Calculated properties

- a-Ga-Zn-O (cation ratio Ga:Zn = 1:1), O atom (bonded to 2 Ga and 1 Zn; 2.98 Å from the defect) at interstitial H (charge -1; as a hydroxyl; nearest metals Ga at 2.4 Å, Zn at 2.4 Å, Ga at 2.7 Å, Ga at 2.8 Å and Ga at 2.8 Å): HSE06 on r2SCAN geometries (remark: such values missed their lab check; a learned potential made the glass; metals trap two of the electrons, and in HSE06 such forms are almost never as stable as charge +1; includes a lasting rearrangement of the glass) NQCC C_Q for ¹⁷O 5.93 MHz
- Si-doped tetragonal Hf0.5Zr0.5O2 (P42/nmc) with 6.25% of the cation sites substituted, on a (001) polar-phase template at -3% epitaxial strain, in its own energetically favored orientation, one Hf15Zr15Si2O64 quasirandom configuration: DFT-r2SCAN (remark: the same calculation in r2SCAN+rVV10 missed its lab check; the tetragonal cell is distorted, and is tetragonal only on average) average low-frequency dielectric constant at constant strain 25.4, through-thickness static dielectric constant κ at constant strain, for a film with its fourfold axis along the normal 19.7, ε_min^S (static, smallest principal value) 19.5, second-largest principal static permittivity at constant strain 25.9, largest principal static dielectric constant at fixed strain 31.0
- free-standing ZrO2 slab (parent phase: polar orthorhombic Pca21, orientation: (010), cation layers: 12), polar axis [001], no adsorbates: r2SCAN+rVV10 (remark: not checked against measurements) E_surf (mean of both faces) 2.09 J/m², energy measured from that of the bulk P21/c monoclinic structure 326.7 meV per cation, total energy of the corresponding bulk phase relative to the bulk m-phase (P21/c) 34.8 meV per cation, abs(E_vac(top face) − E_vac(bottom face)) 0.00 eV
- SiC (carborundum) in No. 186, Si vacancy at the threading edge (a-type) dislocation, polytype 4H, 1/3⟨11-20⟩(1-100) slip system, ξ = [0001], minimum-energy core among those found, linear defect density of 1 per 10.1 Å: HSE06 on r2SCAN geometries (remark: not checked against measurements; a neighbour fills the vacancy at the core or in the bulk) thermodynamically stable defect charge state at the core, midgap Fermi level 0.00 e, thermodynamically stable defect charge state in bulk, midgap Fermi level 1 e, core-site defect level (+1/0) above bulk Ev 1.19 eV, charge transition level ε(+2/+1) in the bulk, relative to the VBM 1.27 eV, charge transition level ε(+1/-1) in the bulk, relative to the VBM 2.06 eV, charge transition level ε(-1/-2) in the bulk, relative to the VBM 2.46 eV
- Cu(110) slab, initially bare, with Cl surface coverage of 1.4 atoms per square nanometre, 0.72 nm² slab cell: r2SCAN+rVV10 number of back bonds broken in the simulation cell 0.0
- amorphous In-Ga-Zn-O (In:Ga:Zn = 5:1:3), Zn atom (bonded to 4 O at 1.87 to 2.08 Å), quenched sample no. 2, free of defects: DFT-r2SCAN (remark: such values missed their lab check; a learned potential made the glass) ⁶⁷Zn NMR quadrupolar coupling parameter C_Q -22.6 MHz, electric field gradient asymmetry parameter 0.82
- Nb (niobium metal) in No. 229, freestanding [110]-oriented nanowire, 1.09 nm in diameter,, periodic cell of 24 atoms, current parallel to the wire, at 300 K: PBEsol on rescaled r2SCAN geometries (remark: not checked against measurements; functionals differ widely on its moments; the k-mesh may miscount a channel) ballistic conductance at E − EF = -0.2 eV 10.3 G₀, ballistic conductance at E − EF = -0.1 eV 11.6 G₀, ballistic conductance at E − EF = +0.1 eV 11.1 G₀, ballistic conductance at E − EF = +0.2 eV 10.2 G₀
- an isolated pair of neutral Na and Ge atoms, lowest electronic state found, relative to the separate atoms: scalar-relativistic PBE0 (remark: not checked against measurements) E_int at R = 0.15 Å 11670.0 eV, E_int at R = 0.2 Å 6737.1 eV, E_int at R = 0.25 Å 4293.9 eV, E_int at R = 0.3 Å 2813.5 eV, E_int at R = 0.35 Å 1906.8 eV, E_int at R = 0.4 Å 1333.2 eV
- Ni (nickel) in No. 225, substitutional Sn atom: DFT-PBEsol local magnetic moment on the solute atom 0.0 μB, total magnetization change on defect formation -3.0 μB
- β-Si3N4(0001) functionalized with NH2 at 6.0/nm² and NH at 6.0/nm², band of the rock of CH3 bonded to N (the 2nd highest in wavenumber of 4 such; one mode per cell) at the reacting site after the step N-H* + SiMe3(NMe2) → N-SiMe2(NMe2)* + CH4, 1.5 nm² per periodic cell: DFT-PBEsol (remark: such values missed their lab check in r2SCAN+rVV10; the product may have lower forms) harmonic wavenumber 1117 1/cm
- decomposition of adsorbed MoO(OH)Br2 to adsorbed MoOBr2 and adsorbed OH on the Mo(321) surface: harmonic transition-state theory on rev-vdW-DF2 (remark: this method missed its lab check on barriers; a pose with a barely broken bond is lower; further bonds break past the saddle) log10 of the site-normalized backward rate constant in s⁻¹ at unit coverages, 300 °C 6.3
- hydroxylated β-Ga2O3 substrate, (010) face, OH site density 5.8 nm^-2 (terminal) and 5.8 nm^-2 (bridging), reaction O-H* + (O)2GaEt* → (O)3Ga* + C2H6 (later ligand exchange; following O-H* + GaEt3 → O-GaEt2* + C2H6 and then O-H* + O-GaEt2* → (O)2GaEt* + C2H6; the grafted Ga is bonded to two O and two OH of the surface), in-plane supercell area 1.37 nm²: rev-vdW-DF2//r2SCAN+rVV10 (remark: not checked against measurements) E_rxn to fully separated products 0.54 eV, ΔE(ads. products), pre-desorption reaction energy 0.23 eV, desorption energy of the gaseous product 0.31 eV
- monoclinic HfO2 in P21/c, Nb on Hf's site, net spin 0 μB at charge +1 and 1 μB at charge 0: HISS (remark: the host also self-traps holes; such values missed their lab check) vertical emission energy for radiative hole capture at charge state 0 3.12 eV, vertical hole photoionization energy of the defect in charge state +1 5.14 eV
- the reaction cyclo[C(C(CH3)2)CHCHC(CH3)(O)CHCH]* → cyclo[C(C(CH2)(CH3))CHCHC(CH3)(O)CHCH]* + H* on Ru(10-11): harmonic transition-state theory on RPBE//rev-vdW-DF2 log10 of the rate constant of the forward reaction in s⁻¹ at 200 °C 9.1, log10 of the rate constant of the forward reaction in s⁻¹ at 300 °C 9.8, log10 of the rate constant of the forward reaction in s⁻¹ at 400 °C 10.3, log10 of the site-normalized backward rate constant in s⁻¹ at unit coverages, 300 °C 5.5
- native cobalt oxide, modelled as wurtzite CoO(0001) with 5.7 bridging OH/nm², bis(ethylcyclopentadienyl)ruthenium adsorbed, A = 1.40 nm², P = 10 Pa: transition-state theory on HSE06-D3(BJ)//r2SCAN+rVV10 (remark: not checked against measurements) log₁₀ of the equilibrium fractional surface coverage of the undissociated molecule at 250 °C, reactions excluded -4.7
- one Na atom adsorbed on 4% biaxially tensile-strained free-standing pristine monolayer h-BN, at the highest point of the minimum-energy path through the sheet: r2SCAN+rVV10 energy cost of deforming the sheet 10.38 eV
- GaAs (gallium(III) arsenide) in No. 216, manganese on the gallium sublattice at the As-core 30° Shockley partial dislocation, Burgers vector 1/6⟨112⟩, line along ⟨110⟩, glide plane (111), core structure: glide set, with its core atoms paired along the line, one defect per 16.0 Å of line: DFT-r2SCAN nearest-neighbor distance of Mn at the dislocation core, charge state -1 2.52 Å, Löwdin charge on Mn at the dislocation core in charge state -1 1.08 e, Hirshfeld moment on the Mn atom at the dislocation core (q = -1) 4.40 μB, separation between the most favourable binding site and the centre of the dislocation core in charge state -1 2.2 Å, excess Voronoi cell volume in the defect-free core at its preferred segregation site (charge state -1) 8.0 %
- stack of nitrided SiO2 on the polar faces of 4H-SiC, interface 2, the C face, (000-1), of 4H-SiC against nitrided SiO2: DFT-r2SCAN (remark: one small model of the interface; the same calculation in HSE06 missed its lab check) valence band offset (VBM of 4H-SiC less that of amorphous SiO2) 1.84 eV, conduction band offset (CBM of amorphous SiO2 less that of 4H-SiC) 1.92 eV
- B_Si in ZrSi2(021) (Si-terminated, top-plane site), axes c < a < b: rev-vdW-DF2 height h of B above the top atoms of the bare surface -0.49 Å, B displacement from the ideal lattice site 0.52 Å, B–Si NN distance 1.95 Å, B Bader charge -1.44 e, largest shift in a host atom's position 0.11 Å
- InGaZnO4 (indium gallium zinc oxide) in No. 10, pair made of substitutional Li on the Zn site and a vacancy on the In sublattice, cation-ordered structure, In site coordinated by 6 O, average distance 2.19 Å, total magnetic moment 1 μB for q = -1 and 2 μB for q = -2, metastable configuration for q = -1: r2SCAN + one-dimensional multiphonon theory with HSE06 coupling (remark: may be a broken-symmetry spin state; one charge is never the lowest (negative U); from an extrapolated curve; near or past the s-wave limit, so it only shows fast capture; such values missed their lab check badly, and real capture can be far faster) σp (direct multiphonon, 300 K, q = -2) 2.2e-13 cm²
- an isolated pair of neutral Be and Ga atoms, lowest electronic state found, head-on collision, by centre-of-mass energy: scalar-relativistic PBE0 (remark: not checked against measurements) r_min at 1 eV 1.753 Å, r_min at 3 eV 1.537 Å, r_min at 10 eV 1.256 Å, r_min at 30 eV 0.965 Å, r_min at 100 eV 0.692 Å, r_min at 300 eV 0.4921 Å
- dissociation of CH2N* into HCN* and H* on the Si-terminated TiSi(210) surface (lattice parameters b < c < a): RPBE//rev-vdW-DF2 (remark: not checked against measurements) energy of reaction with all species adsorbed separately 0.67 eV
- NiAl (nickel monoaluminide) in No. 221, random distribution of interstitial hydrogen, c = 11.8/100 per lattice site, no phonons, direction-averaged: LDA + Kubo-Greenwood on PBEsol geometries (remark: not checked against measurements) electrical resistivity in the T → 0 limit 15.0 micro-ohm cm, residual resistivity per unit defect concentration 1.3 μΩ cm per % of sites
- interstitial N at the Σ7 (321)[-111] symmetric tilt grain boundary in CsCl-type RuAl, 3.0 solute atoms per nm²: DFT-r2SCAN minimum N–Al separation 1.99 Å, minimum N–Ru separation 2.00 Å, q_Bader(N solute) -1.58 e, GB expansion along the plane normal, referenced to the clean GB 0.21 Å
- gaseous AsH2(vinyl), name: vinylarsine: binary-encounter-Bethe (BEB) theory on Hartree-Fock orbitals with an ωB97M-V threshold (remark: not checked against measurements) total electron ionization (EI) cross-section maximum 9.54 Å², energy of the electron-impact ionisation cross-section maximum 64 eV
- Cu2O(100) with 5.6 bridging OH per nm² (a model of copper's native oxide), reaction O-H* + Hf(NEtMe)4 → O-Hf(NEtMe)3* + HNEtMe (Hf(NEtMe)4 = tetrakis(ethylmethylamido)hafnium), 1.43 nm² cell, gas at 10 Pa: transition-state theory on optB88-vdW//r2SCAN+rVV10 (remark: r2SCAN+rVV10 missed its lab check on sticking probabilities; an upper limit; no saddle was found) log10 of the reaction probability at 250 °C 0.0
- reaction Ir(C2H4)2(acac)* + O* → Ir(CH3C(O)CC(CH3)O)(C2H4)2* + OH* on Ir(111), acac: acetylacetonate: optB88-vdW//rev-vdW-DF2 (remark: this method puts whole depositions too far uphill) energy of reaction with all species adsorbed separately -0.08 eV
- a-In-Ga-O (cation ratio In:Ga = 2:1), Ga atom (bonded to 4 O; 3.61 Å from the defect) at an O vacancy (charge 0; the missing O was bonded to 1 In and 2 Ga; nearest metals In at 1.7 Å, Ga at 1.8 Å, Ga at 2.5 Å, Ga at 3.3 Å and In at 3.4 Å): DFT-r2SCAN (remark: such values missed their lab check; a learned potential made the glass; includes a lasting rearrangement of the glass; the sign means little, as η is near 1) ⁷¹Ga quadrupole coupling constant (C_Q) -16.1 MHz, electric field gradient asymmetry parameter 0.99
- the reaction NiCp2* → Ni(Cp)* + (Cp)* on Si-terminated NiSi2(111): r2SCAN+rVV10//rev-vdW-DF2 (remark: this method puts whole depositions too far uphill) energy of reaction with all species adsorbed separately -1.91 eV
- amorphous In-Ga-Zn-O (In:Ga:Zn = 1:3:2), O atom (bonded to 1 In and 2 Ga; 2.60 Å from the defect) at interstitial H (charge -1; as H on metal; nearest metals In at 1.7 Å, Zn at 1.9 Å, Ga at 2.3 Å, Ga at 2.9 Å and In at 3.3 Å): DFT-r2SCAN (remark: not checked against measurements; a learned potential made the glass; usually not the lowest form at this charge; without the cell's charged background, about 0.2 eV higher per unit of positive charge; with the core hole its sign may differ) O 1s XPS binding energy shift (initial-state approximation) referenced to the mean of all O sites in the defect-free film 0.31 eV, O 1s binding energy shift without final-state effects, relative to the same atom in the absence of the defect 0.08 eV
- rutile-structured TiO2 with 2 lanthanum substituted for titanium and 2 interstitially incorporated hydrogen per 8 formula units, energetically most favorable arrangement found, stress-free cell (P-1): DD-PBE0 on r2SCAN+rVV10 geometries (remark: not checked against measurements; the rutile cell is probably only metastable; the rutile cell is partly reconstructed) calculated band gap 4.51 eV
- otherwise H-covered GaN(0001), reaction C2H5* → H* + C2H4(g) (β-hydride elimination; the group's β H atom goes to a surface Ga atom that is two bonds from its site) at two neighbouring top atoms (Ga-C2H5 and Ga-H), H on three top atoms in four, 1.05 nm² cell: RPBE//r2SCAN+rVV10 (remark: not checked against measurements) activation barrier 1.07 eV, reverse barrier height with respect to the products in their adsorbed state 0.09 eV, overall energy barrier including desorption (largest rise from any state to a later one) 1.07 eV